Computed values

formula  case  functional  remark  (+1/0) charge transition level above the VBM of GaAs [eV]
Ga_As point defect close to the Al₂O₃/GaAs(001) interface, As-terminated on the GaAs side  9.4 Å into the GaAs from interface 2, the lower As-terminated (001) face of GaAs against Al2O3, at a site bonded to 4 Ga  DFT (r2SCAN)  one site in one model; one charge is only metastable; not converged with the cell's size; the same calculation in HSE06 missed its lab check  -0.18